First-principles data

Compound  Symmetry  System  Functional  Remark  ⁹¹Zr isotropic hyperfine coupling constant [MHz]
monoclinic ZrO2  P21/c  vanadium (V, which isn't a vacancy) on Zr's site, charge -2, spin 3/2, about C1 symmetry, nucleus: Zr with 7 O at 2.03 to 2.28 Å, 3.14 Å from the atom with the most spin  r²SCAN on HSE06 geometries  hardly checked against measurements for such a metal; the isotropic part is numerically unsure by about 3 MHz; the isotropic part lacks core polarization; in a test radical the isotropic part was over 25% off the all-electron value  -1.12